Simulation summary

compound  symmetry  case  method  remark  binding energy of the lowest zero-momentum exciton [eV]  energy of the first bright exciton [eV]  real part of the complex refractive index at 589 nm with excitonic effects  measured
fergusonite LaNbO4  -  +2.4% biaxial strain parallel to (001)  HSE06+BSE  doubtful  0.870  5.085  2.164  unstrained LaNbO4 (C2/c): refractive index 2.105 (at 589 nm, middle principal value)
tetragonal LiZnAsO4  I-4, No. 82  at the lattice parameters of LiZnPO4  HSE06+BSE  -  0.848  4.833  1.770  -